Computed values

1. MnFeCo3Ni3 (C2/m), on the lattice of MnFePd3Ni3: PBEsol B_0 92 GPa
2. Rb2AgF5 (P4/mmm), -0.5% uniaxial strain along [100]: LDA theoretical band gap 0.0 eV
3. Mg2HgSe2Te (Cm): PET-OMat-S (machine-learned potential) polycrystalline shear modulus in the Voigt-Reuss-Hill approximation 13.93 GPa, aggregate Young's modulus Y (VRH) 37.43 GPa, VRH Poisson's ratio 0.343, polycrystalline longitudinal sound velocity 3.464 km s⁻¹, v_t (polycrystal) 1.692 km s⁻¹, θ_D^el 181.3 K
4. MnFe₃PtNi (Pmm2): TM (remark: doubtful) total magnetic moment per atom 1.0 Bohr magnetons per atom